r²SCAN run on La3HgO2 (Immm), (011) surface finished: work function = 2.80 eV
r²SCAN run on GdSi2 (I41/amd), (107) surface finished: work function = 3.91 eV
r²SCAN run on Nd2CuO4-type La2PdO4(103) slab finished: work function = 4.73 eV
r²SCAN run on Pr2NdSi2 (P4/mbm), (211) surface finished: work function = 3.09 eV